First-principles data

According to DFT-r2SCAN, ordered In0.25Ga0.25Al0.5P (space group P-4m2) has a G_Hill of 47.82 GPa, an E_VRH of 120.7 GPa, a stiffness matrix element C11 of 158.5 GPa, a stiffness matrix element C12 of 32.65 GPa and a stiffness matrix element C13 of 62.55 GPa.
At the DFT-PBEsol level, the barium aluminum oxide Ba2Al2O5 (space group C2/m) shows a G_Hill of 61.22 GPa, an E_VRH of 155.4 GPa, a Poisson's ratio (Voigt–Reuss–Hill average) of 0.269, an isotropic aggregate VP of 5.977 km s⁻¹ and a transverse sound velocity vt of the polycrystalline aggregate of 3.361 km s⁻¹.
According to PET-OMat-S (machine-learned potential), ordered CdSe0.125Te0.875 (space group P-4m2) has a G_Hill of 13.38 GPa, an E_VRH of 35.65 GPa, a stiffness matrix element C11 of 57.31 GPa, a stiffness matrix element C12 of 19.07 GPa, a stiffness matrix element C13 of 29.98 GPa and a stiffness matrix element C33 of 45.75 GPa.
According to MACE-MPA-0 (machine-learned potential), intermetallic V8Pt (space group I4/mmm) has a G_Hill of 59.38 GPa, an E_VRH of 162.8 GPa, a stiffness matrix element C11 of 313.1 GPa, a stiffness matrix element C12 of 164.1 GPa, a stiffness matrix element C13 of 164.1 GPa and a stiffness matrix element C33 of 287.3 GPa.
At the PET-MAD-S 1.6 (machine-learned potential) level, Al1 C1 La1 O1 (space group P6_3mc) shows a G_Hill of 66.68 GPa, an E_VRH of 171.3 GPa, a stiffness matrix element C11 of 201.9 GPa, a stiffness matrix element C12 of 84.49 GPa, a stiffness matrix element C13 of 105.2 GPa and a stiffness matrix element C33 of 201.6 GPa.
At the PET-OMAD-S (machine-learned potential) level, the mercury cadmium sulfide HgCd2S3 (space group I-4m2) shows a G_Hill of 15.91 GPa, an E_VRH of 43.83 GPa, a stiffness matrix element C11 of 86.94 GPa, a stiffness matrix element C12 of 38.64 GPa, a stiffness matrix element C13 of 54.10 GPa and a stiffness matrix element C33 of 70.38 GPa.
At the PET-OMAD-S (machine-learned potential) level, B2 Ir2 La1 N1 (space group I4/mmm) shows a G_Hill of 70.78 GPa, an E_VRH of 190.4 GPa, a stiffness matrix element C11 of 275.2 GPa, a stiffness matrix element C12 of 172.1 GPa, a stiffness matrix element C13 of 156.8 GPa and a stiffness matrix element C33 of 318.6 GPa.
According to DFT-PBEsol, the magnesium strontium sulfide Mg2SrS3 (space group P-3m1) has a G_Hill of 41.10 GPa, an E_VRH of 102.5 GPa, a stiffness matrix element C11 of 116.4 GPa, a stiffness matrix element C12 of 42.30 GPa and a stiffness matrix element C13 of 41.23 GPa.
According to PET-OMat-S (machine-learned potential), intermetallic HfSc5Ru4Ga2 (space group I4/mmm) has a G_Hill of 62.05 GPa, an E_VRH of 158.3 GPa, a Γ-point frequency of the computational cell's topmost phonon branch of 293.5 cm-1, an alloy formation enthalpy from the P4/mmm parent compounds Sc3Ru2Ga and Hf3Ru2Ga of -47.77 meV atom⁻¹, a Poisson's ratio (Voigt–Reuss–Hill average) of 0.276 and an isotropic aggregate VP of 5.165 km s⁻¹.
According to PET-OMAD-S (machine-learned potential), Be3 Cd2 S4 Se2 Zn1 (space group P1) has a G_Hill of 33.96 GPa, an E_VRH of 88.22 GPa, a Γ-point frequency of the computational cell's topmost phonon branch of 560.4 cm-1, an alloy formation enthalpy from the Cmc21 parent compounds Be2CdS2Se and Zn2CdS2Se of 5.576 meV atom⁻¹, a Poisson's ratio (Voigt–Reuss–Hill average) of 0.299 and an isotropic aggregate VP of 5.165 km s⁻¹.
At the MACE-MPA-0 (machine-learned potential) level, the yttrium nickel oxide Y3Ni2O6 (space group I4/mmm) shows a G_Hill of 42.74 GPa, an E_VRH of 115.5 GPa, a stiffness matrix element C11 of 264.3 GPa, a stiffness matrix element C12 of 135.6 GPa, a stiffness matrix element C13 of 43.70 GPa and a stiffness matrix element C33 of 217.0 GPa.
At the PET-OMat-S (machine-learned potential) level, Cd5 Mg1 S1 Te5 (space group P3m1) shows a G_Hill of 13.13 GPa, an E_VRH of 35.17 GPa, a stiffness matrix element C11 of 54.80 GPa, a stiffness matrix element C12 of 30.02 GPa, a stiffness matrix element C13 of 23.98 GPa and a stiffness matrix element C33 of 62.92 GPa.